DFT results

[PBEsol] CaO2 in Immm, -1.5% biaxial strain in the (100) plane (remark: without LO-TO splitting): highest-frequency Γ mode without LO–TO splitting = 904 cm⁻¹
[r2SCAN] TaLi3O4 in C2/m, No. 12 (remark: without LO-TO splitting): highest-frequency Γ mode without LO–TO splitting = 761 cm⁻¹